Computed values

When GaAs with 40% AlAs, doped with 10^18 cm⁻³ Zn, grown at 650 °C with anion share 0.3 is calculated with our DFT code (r2SCAN) (remark: in holes, at the solubility limit), the log10 of the maximum achievable doping in cm⁻³ is 19.55. We ran PBEsol rigid separation on HfN/HfO$_2$ (2.5 nm)/SiO$_2$ (0.5 nm) gate stack with 3 C in the oxygen plane, 2 W in the contact plane and 1 C in the second plane and found that its work of separation is 8.66 J/m2. We ran VASP (PBEsol, Makov-Payne) on polar HfO$_2$ with an O$_{3c}$ vacancy next to Si (Δμ(O) = −4.5 eV) (remark: Fermi level 2 eV below the conduction edge) and found that its formation energy (E$_{form}$) is 1.93 eV. When NaAsSe$_2$ (Cc, No. 9) is calculated with r2SCAN+rVV10, the density is 4.13 g/cm3, the energy above the convex hull of competing phases is -34 meV per atom and the cohesive energy per atom is 3.04 eV per atom. When a (100)-oriented surface of PbPd$_2$Yb (Fm-3m, No. 225) is calculated with r2SCAN+rVV10, the E$_{surf}$ is 1.47 J/m2. When Ti$_2$MgS$_4$ (P3m1, No. 156) is calculated with vdW-DF-cx, the sliding barrier ΔE$_{slide}$ is 1.04 meV/Å² and the barrier height for layer gliding (at the higher-barrier gap where there are two) is 1.04 meV/Å². When a (10-11)-oriented surface of LaF$_3$ (P6$_3$/mmc, No. 194) is calculated with r2SCAN meta-GGA, the E$_{surf}$ is 0.70 J/m2. When the (010) surface of Nb3Ru2CuSn3 (Imm2) is calculated with r2SCAN meta-GGA, the work function is 4.48 eV. When (Be, Te) co-doped GaAs–25% AlAs (10^18.35 cm⁻³ Be, 10^17.4 cm⁻³ Te) annealed at 400 °C after growth at 400 °C in 10^−1 bar of hydrogen at anion share 1 is calculated with our DFT code (r2SCAN) (remark: in holes, at the solubility limit), the log10 of the maximum achievable doping in cm⁻³ is 18.55. When H2N–Si(O)–O–Si–CH3 dimers is calculated with VASP (PBE, initial state), the N 1s XPS peak shift is -0.12 eV and the ΔBE(Si 2p, right atom) is 0.48 eV. When a (103)-oriented surface of MoCe$_2$N$_3$ (Immm, No. 71) is calculated with r2SCAN+rVV10, the E$_{surf}$ is 1.91 J/m2. When FeRbO$_2$ (Fd-3m, No. 227) is calculated with r2SCAN+U, the calculated minimum direct energy gap is 3.69 eV. We ran HSE06 hybrid DFT on ZnNiF6 (P42nm) and found that its calculated E$_g$ is 3.60 eV. We ran DFT (PBE) on SnPt$_2$K$_2$ (Immm, No. 71) and found that its density is 7.05 g/cm3, its energy above the convex hull of competing phases is -22 meV per atom, its cohesive energy per atom is 3.50 eV per atom and its D(E$_F$) is 0.50 per eV per atom. When Rb3Cd2Cl7 (I4/mmm) is calculated with HSE06 hybrid DFT, the calculated E$_g$ is 3.92 eV. When ordered Mg$_{0.8}$Zn$_{0.2}$O (I4/m, No. 87) is calculated with DD-RSH-CAM with spin-orbit coupling, the calculated difference between the lowest direct and fundamental band gaps (E$_{dir}$ − E$_g$) in DD-RSH-CAM is 0.29 eV. When the F–Si(O)(O)–O–Si(NH)–CH$_3$ dimer configuration (ε = +1%) is calculated with DFT (PBE), the strain and crowding energy E$_{strain}$+crowding is 1.17 eV per dimer and the ionisation energy is 4.56 eV. We ran r2SCAN meta-GGA on a (311)-oriented surface of Ru$_2$PaCa (Fm-3m, No. 225) and found that its E$_{surf}$ is 0.77 J/m2. When the (0001) surface of MgSnI4 (P-3m1) is calculated with band alignment in G0W0 (on r2SCAN's bands), the ionisation energy of the most stable surface (G₀W₀) is 6.46 eV and the G0W0 electron affinity is 3.32 eV. When LuErCl$_6$ (R-3, No. 148) is calculated with r2SCAN+rVV10, the density is 4.38 g/cm3 and the energy above the convex hull of competing phases is 13 meV per atom. We ran HSE (33% exact exchange) defect energies in mass action on beryllium-doped GaAs with a dopant concentration of 10^19.3 cm⁻³, grown at 750 °C and anion share 0.6 (remark: in holes, at the solubility limit) and found that its log10 of the maximum achievable doping in cm⁻³ is 19.86. When 5 µm of 3C-BP, doped to 2e15 cm⁻³ is calculated with DFT (PBEsol), the mixing energy relative to the binary end members is 0.0 meV per atom. When double perovskite WZnBa$_2$O$_6$ is calculated with r2SCAN meta-GGA, the ΔH$_f$ is -2.71 eV per atom. We ran r2SCAN meta-GGA on MgCsH$_3$ (R-3m, No. 166) and found that its density is 3.20 g/cm3, its energy above the convex hull of competing phases is -1 meV per atom and its cohesive energy per atom is 2.21 eV per atom.